Computed values

Si-rich a-SiN:H with 13 at.% H (Si52N56H16 model), reaction Si-N + NH3 → Si-NH2 + H-N of one molecule with one Si-N bond, at one 1.83 Å bond picked for a low product, with the attacked Si bonded to 3 N and 1 Si, and the leaving N to 3 Si at angles of 114° and 125° to the bond, before the molecule comes
functional: r2SCAN+rVV10
remark: the glass is a bond-switching model
atoms-in-molecules (AIM) charge on the Si undergoing attack: 1.92 e
QTAIM charge of the leaving N atom: -2.24 e

a 3-layer stack of BN in Ab Ca Ab stacking, sites lettered from the bottom, anions in capitals
functional: rev-vdW-DF2
remark: not checked against measurements
V_2 − V_1 (mean electrostatic potential at each layer's atoms, layers numbered from the bottom): -104.2 mV
V_3 − V_2 (mean electrostatic potential at each layer's atoms, layers numbered from the bottom): 104.2 mV

gas-phase reaction InMe2(OtBu) → InMe2 + OtBu
functional: a collision-limit estimate on ωB97M-V//PBE0-D3(BJ)
remark: not checked against measurements
log10 of the upper limit to the high-pressure-limit rate constant (s⁻¹) at 200 °C: -17.9
log10 of the upper limit to the high-pressure-limit rate constant (s⁻¹) at 300 °C: -11.4
log10 of the upper limit to the high-pressure-limit rate constant (s⁻¹) at 400 °C: -6.8

cubic cadmium(II) telluride, As(Te)-H(i), charge 0, C3v symmetry, atom: the defect's H, with 1 As and 1 Cd as neighbours
functional: r²SCAN
largest eigenvalue of the on-site force-constant matrix (all other atoms held fixed): 15.6 eV/Å²
middle eigenvalue of the on-site force-constant matrix with all other atoms held fixed: 0.66 eV/Å²
on-site force constant along the softest direction (all other atoms fixed): 0.65 eV/Å²
harmonic ZPE(H) − ZPE(D): 52 meV

gaseous PH(NH2), name: amidohydridophosphorus
functional: r2SCAN-D4//ωB97X-D3(BJ)
remark: not checked against measurements
vertical electron detachment energy of the anion: 0.85 eV

w-AlN:B with B at 25% of cation sites, unstressed, one Al36B12N48 SQS, uniform polarity inversion across the flat-layer hexagonal state
functional: r²SCAN
remark: not checked against measurements
ferroelectric switching barrier: 299.5 meV per formula unit
ΔE(reversed − initial), same dopant site occupancy: -2.1 meV per formula unit

w-GaN:Sc with Sc at 50% of cation sites, (0001)-oriented film at 0% epitaxial strain, biaxial, one Ga24Sc24N48 special quasirandom structure, uniform switching through the hexagonal layered (h-BN-type) phase
functional: HSE06 on r2SCAN+rVV10 geometries
remark: not checked against measurements
ferroelectric switching barrier: 183.2 meV per formula unit

cyclic adsorbate cyclo[CH(O)CH2CH2CHCHCH2CH2CH] on an Ir(211) slab
functional: rev-vdW-DF2
remark: this method missed its lab check
ΔE_f (vs. H2O(g), CH4(g), H2(g)): 5.63 eV